Computed values

crystal	space group	case	method	remark	result
orthorhombic ordered SnS1.5Se0.5	Imm2	As(Se) center, 1 out of 4	PBEsol	doubtful	net spin magnetic moment per cell 0.001 μB; largest local magnetic moment (spin contribution) 0.000 μB
trigonal ordered InSe0.75S0.25	P3m1	Bi(Se) center (site 1 of 3), 1 out of 12	LDA	doubtful	net spin magnetic moment per cell 0.330 μB; largest local magnetic moment (spin contribution) 0.180 μB
rhombohedral CdMnS2	R3m	In(Mn) center, x_In = 25%	PBEsol+U	doubtful: the moment doesn't fit the electron count, so bands are partly filled on this k-mesh	net spin magnetic moment per cell 14.49 μB; largest local magnetic moment (spin contribution) 4.417 μB
orthorhombic InGaAl4P6	C222	V(P)^0 center (next to 4 Al), 24 atoms/cell	HSEsol	doubtful	net spin magnetic moment per cell 0.250 μB; largest local magnetic moment (spin contribution) 0.018 μB
monoclinic MgZnW2O8	P2	Nb(W) center (site 2 of 2), 1 out of 4	PW91	-	net spin magnetic moment per cell 1 μB; largest local magnetic moment (spin contribution) 0.150 μB
3R-CuInO2	-	Ni(Cu) center, 1 out of 7	r2SCAN	-	net spin magnetic moment per cell 1.073 μB; largest local magnetic moment (spin contribution) 0.999 μB
rhombohedral ordered AlP0.5As0.5	R3m	Ge(P) center (site 1 of 2), 1 out of 8	PBEsol	doubtful: the moment doesn't fit the electron count, so bands are partly filled on this k-mesh	net spin magnetic moment per cell 0.548 μB; largest local magnetic moment (spin contribution) 0.109 μB
ilmenite-type ZnGeO3	R-3	neutral Zn vacancy, 40-atom cell	PBEsol	-	net spin magnetic moment per cell 2 μB; largest local magnetic moment (spin contribution) 0.131 μB
HfZrGe2O8	I-4	Al substituting for Ge (site 2 of 2), 1 in 4	PBE	-	net spin magnetic moment per cell 1 μB; largest local magnetic moment (spin contribution) 0.124 μB
stannite-type Cu2MnSnS4	-	Br(S) center, x_Br = 25%	HSE06	-	net spin magnetic moment per cell 4.037 μB; largest local magnetic moment (spin contribution) 4.152 μB
rhombohedral Li2TaNbO6	R3	V(Ta)^0 center, 40 atoms/cell	RPBE	-	net spin magnetic moment per cell 4.998 μB; largest local magnetic moment (spin contribution) 0.608 μB
tetragonal Bi2O2Se	I4/mmm	Se(Bi)^0 center, 25 atoms/cell	PBEsol	doubtful: the moment doesn't fit the electron count, so bands are partly filled on this k-mesh	net spin magnetic moment per cell 0.501 μB; largest local magnetic moment (spin contribution) 0.148 μB
rhombohedral BaPbSSe	R3m	K(Ba) center, 1 out of 7	PBE	doubtful	net spin magnetic moment per cell 0.101 μB; largest local magnetic moment (spin contribution) 0.005 μB
wurtzite GaN	-	Pb(Ga) center, 1 out of 18	PBEsol	-	net spin magnetic moment per cell 0.926 μB; largest local magnetic moment (spin contribution) 0.160 μB
orthorhombic SiO2	Ima2	N(O) center (site 3 of 3), x_N = 4.17%	PBE	-	net spin magnetic moment per cell 1 μB; largest local magnetic moment (spin contribution) 0.532 μB
LiCaIrH6	F-43m	Zn substituting for Li, 1 in 4	PBE	doubtful	net spin magnetic moment per cell 0.234 μB; largest local magnetic moment (spin contribution) 0.030 μB
monoclinic YNbO4	P2/c	H(O) center (4-fold site), 1 out of 16	PBEsol	-	net spin magnetic moment per cell 1 μB; largest local magnetic moment (spin contribution) 0.409 μB
hexagonal WVS4	P-6m2	Sb(W) center, 1 out of 4	HSE06	-	net spin magnetic moment per cell 4.318 μB; largest local magnetic moment (spin contribution) 1.091 μB
hexagonal TiSi2C3	P63mc	N(C) center (next to 4 Si), x_N = 5.56%	r2SCAN	doubtful: the moment doesn't fit the electron count, so bands are partly filled on this k-mesh	net spin magnetic moment per cell 0.840 μB; largest local magnetic moment (spin contribution) 0.151 μB
hexagonal WMoS2Se2	P-6m2	Ga(W) center, 1 out of 4	PBE0	doubtful	net spin magnetic moment per cell 0.500 μB; largest local magnetic moment (spin contribution) 0.133 μB
rhombohedral Sc2InAl2N5	R-3m	Zr(Sc) center, x_Zr = 25%	PBE	doubtful	net spin magnetic moment per cell 0.225 μB; largest local magnetic moment (spin contribution) 0.099 μB
monoclinic Ca2GeO4	P21/c	N(O) center (site 2 of 4), 1 out of 16	PBE	-	net spin magnetic moment per cell 1 μB; largest local magnetic moment (spin contribution) 0.725 μB
rhombohedral ScAl5N6	R3	V(Al)^0 center (site 2 of 3), 24 atoms/cell	r2SCAN	-	net spin magnetic moment per cell 3.001 μB
TiSn2S5Se	P3m1	P substituting for S (site 2 of 5), 1 in 20	PBE+D3(BJ)	doubtful: the moment doesn't fit the electron count, so bands are partly filled on this k-mesh	net spin magnetic moment per cell 0.575 μB; largest local magnetic moment (spin contribution) 0.146 μB